[HSE06 on r2SCAN geometries] Ga2O3 with an amorphous structure, O atom (bonded to 3 Ga at 1.87 to 1.95 Å), quenched sample no. 7, free of defects (remark: such values missed their lab check; a learned potential made the glass): ¹⁷O NMR quadrupolar coupling parameter C_Q = 5.54 MHz
[DFT (r2SCAN)] amorphous In2O3, In atom (bonded to 5 O; 3.30 Å from the defect) at interstitial H (charge -1; as H on metal; nearest metals In at 1.9 Å, In at 2.0 Å, In at 2.8 Å, In at 3.0 Å and In at 3.3 Å) (remark: such values missed their lab check, which had only other elements; a learned potential made the glass; usually not the lowest form at this charge): ¹¹⁵In quadrupole coupling C_Q (eQV_zz/h) = 203 MHz, asymmetry parameter η of the electric field gradient tensor = 0.62
[RPBE//rev-vdW-DF2] elementary step H2* → 2H* on Mo(321) in the presence of 3.0 (CH3)3CN* per nm², slab area 1.67 × 10⁻¹⁴ cm² per cell (remark: the layer has a lower arrangement that the search missed; the layer rearranges into a higher form than its reference, and a lower one may exist; the search may have missed a lower arrangement of the layer; the clean surface's cell may differ in width): transition-state energy relative to that on the clean surface, both referenced to the gas phase = 0.63 eV
[r2SCAN+rVV10] a 2-atom Pd cluster on bare Si(100), with buckled dimers (p(2×2)), unreacted with the surface (remark: this method missed its lab check; an atom lies within the surface): energy difference between heaped or upright and flat-lying structures (former minus latter) = 0.76 eV
[rev-vdW-DF2] conversion of adsorbed MoO2Br2 and adsorbed SiI3 into adsorbed MoO2Br and adsorbed SiBrI3 on Si-terminated Mo5Si3(110) (remark: this method puts whole depositions too far uphill): reaction energy relative to isolated adsorbed species, without coadsorbate interactions = -0.34 eV
[hybrid DFT (HSE06)] Al2SbAs (P-4m2), Sn on Sb's site, an ordered alloy (remark: a charge may not be stable; not checked against measurements): maximum stable charge state, q_max = 1 e
[r2SCAN ΔSCF on r2SCAN+rVV10 geometries] bare C54-TiSi2(001), Cl atom (bonded to Ti of the surface) of reacted SiH3Cl (split into SiH3 (on Si and Ti) and Cl (on Ti)), coverage 0.64 per nm² (remark: its lab check passed, but had no case like this; the thin slab distorts; the surface is metastable, as it has a lower form; other products may be lower): BE(Cl 2p3/2) relative to the Fermi edge with single-line experimental calibration = 198.01 eV
[DFT (r2SCAN)] Ru (P63/mmc, hexagonal), ordered alloy formed by replacing 1 out of every 16 Ru atoms with Sn, neutral Ru15Sn supercell, space group P-6m2, uniaxial tension along [0001], all other stress components relaxed (remark: run without spin, though a magnetic state lies lower at the highest stress): transverse strain ε_[2-1-10] under an applied tensile strain of 11.2% = -2.2 %, transverse strain ε_[2-1-10] under an applied tensile strain of 12.5% = -2.4 %, transverse strain ε_[2-1-10] under an applied tensile strain of 15% = -2.8 %, transverse strain ε_[2-1-10] under an applied tensile strain of 17.5% = -3.2 %
[rev-vdW-DF2] reaction N2* → 2 N* on Al/Cu-terminated θ-CuAl2(101) (remark: not checked against measurements; the surface itself rearranges): reaction energy relative to isolated adsorbed species, without coadsorbate interactions = -2.48 eV
[hybrid DFT (HSE06)] Al7BN8 (Cm, monoclinic), Re_Al defect, ordered alloy, Wyckoff position 4b coordinated by 4 N atoms at 1.90 Å on average, using elemental reservoirs (remark: a hybrid suits this metal reservoir poorly; not checked against measurements): formation energy at the VBM for charge state 0 = 6.44 eV, formation energy at the VBM for charge state -1 = 9.85 eV, formation energy at the VBM for charge state -2 = 14.10 eV, formation energy at the VBM for charge state -3 = 19.05 eV
[HSE06//r2SCAN+rVV10] initially bare rutile TiO2(110), after adsorbing 5.2 HBr per nm², removal of one surface atom as H2O(g), 1.15 nm² cell (remark: not checked against measurements; a rebuilt layer, which a real surface needn't reach; an upper bound; sensitive to the slab's thickness): E_rem, lowest value among the sites found, any ligands sourced from the surface = 0.79 eV
[HISS] N on O's site near the interface of SiO2 on Si(001), 0.3 Å into the Si from interface 2, at a site bonded to 2 Si (remark: one site in one model; includes a wider rearrangement of the stack; its depth differs with its charge; the same calculation in HSE06 missed its lab check): defect level (+1/0) above E_V of silicon = 0.33 eV
[PBEsol ΔSCF on r2SCAN+rVV10 geometries] clean (10-10) surface of wurtzite ZnO, N atom (in C6H18N3Zr; bonded to 2 C and Zr) of the adsorbed product of the step Zr(NMe2)4 → Zr(NMe2)3* + NMe2*, surface coverage 0.75 nm⁻² (remark: its lab check passed, but had no case like this; the product may have lower forms): N 1s core-level binding energy (CLBE, from the surface's pre-adsorption vacuum level, aligned to one measured peak) = 403.38 eV
[harmonic transition-state theory on RPBE//rev-vdW-DF2] formation of AlI2* and I* from AlI3* on the Al/Ir-terminated IrAl(110) slab with PF3 preadsorbed at a surface density of 2.9 nm⁻², slab area 1.02 × 10⁻¹⁴ cm² per cell (remark: an adsorbed state may be short-lived; the saddle has no imaginary mode on a rigid slab; the layer rearranges into a higher form than its reference, and a lower one may exist; may be too fast, as any rise to the separated fragments isn't counted): log10 k_f(200 °C) in s⁻¹ = 10.8, log10 k_f(300 °C) in s⁻¹ = 11.1, log10 k_f(400 °C) in s⁻¹ = 11.4
[r2SCAN on HSE06 geometries] wurtzite AlN (P63mc), Co on Al's site, charge 0, spin 2, about Cs symmetry, nucleus: N with 3 Al at 1.88 to 1.91 Å and 1 Co at 1.93 Å, 1.93 Å from the atom with the most spin, mean of 3 alike (remark: in a test radical the isotropic part was over 25% off the all-electron value): ¹⁴N isotropic hyperfine coupling constant = 6.69 MHz, dipolar hyperfine coupling T of ¹⁴N (A∥ = A_iso + 2T) = 1.50 MHz
[r2SCAN+rVV10//rev-vdW-DF2] cleavage of SiHCl3* into SiCl3* and H* on the (111) face of Ni/Si-terminated NiSi predosed with 1.9 acac per square nanometre, 1.54 nm² cell, acac: acetylacetonate (remark: the same calculation in rev-vdW-DF2 missed its lab check on clean surfaces' barriers): E_a from the adsorbed reactant = 0.39 eV, E_TS − E(gas-phase reactant) = -0.12 eV
[DFT (PBEsol)] 2H-MoS2 (P63/mmc, hexagonal), (W_Mo + N_S) complex, 2H, expt. lattice constants, q = 0, Cs defect symmetry: nitrogen–tungsten bond distance in the defect center = 1.990 Å
[r2SCAN ΔSCF on r2SCAN+rVV10 geometries] α-cristobalite SiO2(101) with 4.9 single silanols per nm², Ti atom (in C9H21O3Ti; bonded to 3 O, and to O of the surface) of the adsorbed product of the step O-SiMe3* + Ti(OiPr)4 → O-Ti(OiPr)3* + SiMe3(OiPr) (earlier: SiMe3(NMe2) binds at O-H and loses NMe2 as HNMe2), coverage 0.61 per nm² (remark: its lab check passed, but had no case like this; its calibration, in a metal, may not carry over; the product may have lower forms; less sure for a transition metal in a compound): Ti 2p3/2 core-level binding energy (CLBE, from the surface's pre-adsorption vacuum level, aligned to one measured peak) = 463.21 eV
[hybrid DFT (HSE06)] ZrHfO4 (Pc, monoclinic), (Ti_Hf + N_O) complex, polar orthorhombic phase, Hf and Zr in alternate (001) planes, charge 0, spin 1/2, on the O site with 2 Hf and 1 Zr at a mean 2.11 Å, about C1 symmetry, nucleus: Ti with 1 N at 1.94 Å and 6 O at 2.02 to 2.32 Å, part of the defect, 1.94 Å from the atom with the most spin (remark: transition-metal guests' couplings missed their lab check; this charge is never the stable one): principal value of A(⁴⁷Ti) with the smallest magnitude = 3.82 MHz, ⁴⁷Ti hyperfine matrix eigenvalue with the second-largest absolute value = 4.58 MHz, largest-magnitude principal value of the ⁴⁷Ti hyperfine tensor = 5.29 MHz, a_iso^core(⁴⁷Ti) = -1.57 MHz
[hybrid DFT (HSE06)] tetragonal ZrO2:Ge,Sn (P42/nmc, 3.12% Ge and 3.12% Sn relative to all cations), cell and ions relaxed to zero stress, single Zr30GeSnO64 SQS cell (remark: not checked against measurements): calculated E_g (counting any defect levels) = 5.72 eV
[LAK on r2SCAN geometries] amorphous multicomponent oxide with In, Ga and Zn cations in a mole ratio of 5:1:3, O atom (bonded to 1 In and 2 Ga; 3.64 Å from the defect) at an O vacancy with one H 2.5 Å away (charge -1; as H on metal; the missing O was bonded to 2 In, 1 Ga and 1 Zn; the metals nearest to the vacant site are In at 1.8 Å, In at 1.9 Å, In at 2.7 Å, In at 3.3 Å and Ga at 3.6 Å) (remark: such values missed their lab check; a learned potential made the glass; it may ionize in a larger cell; metals trap two of the electrons, and in HSE06 such forms are almost never as stable as charge +1): ¹⁷O NMR quadrupolar coupling parameter C_Q = 3.46 MHz
[PBEsol ΔSCF on HSE06 geometries] bilayer of a-HfO2 on top of a-Al2O3, Al atom (bonded to 4 O at 1.72 to 1.93 Å; 2.7 Å from the defect's centre; 5.1 Å into the amorphous Al2O3 from the other interface) at an O vacancy (charge +2; 4.2 Å into the amorphous Al2O3 from the interface) in a stack (remark: atoms' shifts narrowly missed their lab check; one small model of the interface; includes a wider rearrangement of the stack; the frozen core made Al's shifts 12% off in test molecules): Al 2p binding energy shift relative to the average inside the defect-free amorphous Al2O3 = 0.68 eV, initial-state component of the Al 2p binding-energy shift, referenced to the average peak position inside the pristine a-Al2O3 = 0.69 eV, screening contribution to the Al 2p binding-energy shift with respect to the average inside the a-Al2O3 without the defect = -0.01 eV
[r2SCAN ΔSCF on HSE06 geometries] Si4O5N2 on (001) silicon, Si atom (bonded to 2 O at 1.66 to 1.75 Å, 1 N at 1.72 Å and 1 Si at 2.58 Å; 1.8 Å from the defect's centre; 1.3 Å into the amorphous Si4O5N2 from the interface) at an N vacancy (charge +1; 0.4 Å into the amorphous Si4O5N2 from the interface) in a stack (remark: atoms' shifts narrowly missed their lab check; one small model of the interface; atoms move off their sites; the frozen core made Si's shifts 12% too large in test molecules; includes this model's interface dipole): ΔBE(Si 2p) vs. the interior mean of defect-free Si = 3.61 eV
[HSE06 (partly with r2SCAN force constants) + T-matrix and Boltzmann transport] cubic BAs, Ti_B defect, 1 × 10²⁰ defects per cm³ in the -1 charge state, 2 unpaired spins each, titanium displaced to an interstitial-like position next to its vacated site, excluding scattering by free carriers (remark: the same calculation in r2SCAN missed its lab check on dopants that give free carriers; leaves out scattering by the defect's spin or reorientation; from a small supercell, whose images affect the defect strongly): lattice thermal conductivity (T = 300 K, boundary mean free path Λ_b = 20 nm) = 13.6 W/(m K), lattice thermal conductivity (T = 300 K, boundary mean free path Λ_b = 100 nm) = 25.8 W/(m K), lattice thermal conductivity (T = 300 K, boundary mean free path Λ_b = 1000 nm) = 42.2 W/(m K)
[hybrid DFT (HSE06)] cubic CaF2, Li_Ca defect: nearest-neighbor Li-F distance (charge state +1) = 2.02 Å, displacement of Li from the lattice site in charge state +1 = 0.69 Å
[DFT (r2SCAN)] amorphous multicomponent oxide with In, Ga and Zn cations in a mole ratio of 2:3:1, O atom (bonded to 2 In and 1 Ga; 2.78 Å from the defect) at an O vacancy holding two H (charge +2; as one H on metal and a hydroxyl; the missing O was bonded to 1 In, 2 Ga and 1 Zn; nearest metals Ga at 1.8 Å, Ga at 2.3 Å, In at 2.4 Å, Zn at 2.8 Å and Ga at 3.4 Å) (remark: not checked against measurements; a learned potential made the glass; without the cell's charged background, about 0.2 eV higher per unit of positive charge; with the core hole its sign may differ): initial-state O 1s core-level binding energy shift relative to the O average in the defect-free film = -0.24 eV, initial-state O 1s core-level shift (CLS) from the same atom's binding energy in the pristine structure = 0.22 eV
[LAK on r2SCAN geometries] α-Ga2O3 (R-3c) containing 2.6×10²¹ cm⁻³ substitutional Hf on Ga sites (6.25% site fraction), regularly spaced neutral dopants, constrained to the pristine r2SCAN cell, no SO coupling (remark: not checked against measurements): impurity potential seen by electrons 1.91 eV from E_C at a crystal momentum transfer of 0.86 Å⁻¹ (rms matrix element × V_cell) = 20 eV Å³
[HISS] V_Ga near the interface of pseudomorphic Al0.25Ga0.75N on GaN(0001), 1.0 Å into Al0.25Ga0.75N from interface 2, N-face GaN (000-1) / Al0.25Ga0.75N, 4-fold N coordination (remark: one site in one model; the defect moves or rebonds away from this site; not converged with the cell's size; the same calculation in HSE06 missed its lab check): effective correlation energy U (negative for negative-U behavior), charge state +3 = 0.88 eV
[DFT (PBEsol)] one Al atom adsorbed on the Rh(111) slab with an applied equibiaxial tensile strain of 3% (remark: not checked against measurements): hopping barrier along the easiest diffusion direction = 0.247 eV
[DFT (r2SCAN)] amorphous In-Ga oxide (In:Ga = 1:5), O atom (bonded to 3 Ga at 1.83 to 2.30 Å), defect-free, quenched sample 6 (remark: such values missed their lab check; a learned potential made the glass): ¹⁷O NMR quadrupolar coupling parameter C_Q = 5.56 MHz, asymmetry parameter η of the electric field gradient tensor = 0.32
[r2SCAN with a full core hole] amorphous multicomponent oxide with In, Ga and Zn cations in a mole ratio of 2:1:3, O atom (of a hydroxyl; neighbours Zn at 2.03 Å (which has 4 O), In at 2.16 Å (5 O), In at 2.41 Å (6 O); H at 1.019 Å; 1.02 Å from the defect) at interstitial H (charge +1; as a hydroxyl; nearest metals Zn at 2.4 Å, Zn at 2.4 Å, In at 2.7 Å, In at 2.8 Å and In at 2.8 Å) (remark: such values missed their lab check; a learned potential made the glass): O K-edge onset energy relative to that of the same atom in the defect-free cell = 1.57 eV, change in oxygen K-edge X-ray absorption centroid energy from that of the same atom without the defect = 1.40 eV
[r2SCAN + one-dimensional multiphonon theory with HSE06 coupling] ZnGaInO4 (P2/m, monoclinic), (O_i + Sn_In) complex, cation-ordered structure, In site coordinated by 6 O, average distance 2.19 Å, total magnetic moment 1 μB for q = 0 and 0 μB for q = -1 (remark: one charge is never the lowest (negative U); a lower electronic state was found; it has rearranged away from the named sites; the pair isn't bound at some charges; the carrier changes its orbital on the way; one vibration describes it poorly; such values missed their lab check badly, and real capture can be far faster): direct nonradiative multiphonon electron capture cross section at room temperature, initial charge state 0 = 1.3e-21 cm²